Calculated properties

formula & symmetry & system & functional & remark & result & experiment \\
\hline
Ta2O5 & Pmmn & Hf substituting for Ta, 25% Hf & HSE & - & calculated maximum bandgap in the neighbourhood of the Fermi energy 2.197 eV; calculated highest occupied to lowest unoccupied eigenvalue gap 0.000 eV; highest spin magnetic moment among all atomic sites 0.291 μB & Ta2O5 (phase not stated): band gap = 4.0 eV (n-type) \\
monoclinic Zn5S4Se(010) & Cm & 7.7 Å thick & GGA-PBEsol & - & calculated band gap 2.35 eV & - \\
Mo2ReS5Se & - & sheet & LDA & doubtful & WF 4.60 eV & - \\
rhombohedral tungsten disulphide & - & sheet, 1-layer-thick film & LDA (VWN) & - & me* 0.31 m_0 & - \\
AlB2-type titanium diboride & P6/mmm & vanadium-for-titanium substitution, 1/8 substitution & GGA-PBE & doubtful: it includes the strain energy of another functional's geometry & substitution energy E_sub 0.99 eV & - \\
Zr2CSn MAX phase(11-20) & - & 8.4 Å thick & GGA-PBEsol & - & WF 3.53 eV & - \\
HgInAlO4 & R3m & (11-20) surface, 5.0 Å film & GGA-PBE & - & surface formation energy 0.49 J m-2 & - \\
trigonal IrCoNiSi6(11-20) & P3m1 & 7.7 Å thick & GGA-PBEsol & - & surface formation energy 1.62 J m-2 & - \\